PET-OMat-S (machine-learned potential) predicts that ZrAlGe (Cmcm) has a lowest optical-branch frequency at the BZ center (negative for an imaginary mode) of 99.14 1/cm. HSE06+D3(BJ) gives C₁₂H₂₄N₂S₂ (P1̄) (P = 3 GPa) (remark: doubtful: the cell isn't fully relaxed) a calculated band gap of 2.85 eV. GGA-PBEsol gives Sr₂LaWO₆ (C2/m) (ε_biax = +0.5% in the (001) plane) a volume per atom of 14.8 Å³/atom. optPBE-vdW predicts that EuPd (Cmcm) has a magnetization M of 3.46 μB per atom. r²SCAN gives Ba₃Mg₆Pt₃Ag₂Au (Fmm2) (ε_biax = +1.5% in the (010) plane) a strain energy of 2.797 meV per atom and a direction-averaged in-plane stress σip (positive for tension) of 1.166 GPa. r²SCAN gives Hf₂Al (I4/mmm) a volume per atom of 20.1 Å³/atom. HSE predicts that ScNaS₂O₈ (C2/m) has a calculated band gap of 6.11 eV. HSE06+D3(BJ) predicts that Mo3VS8 (P-6m2) (+0.75% biaxial strain in the (0001) plane) has a largest single-site spin moment (m_max) of 1.128 μB.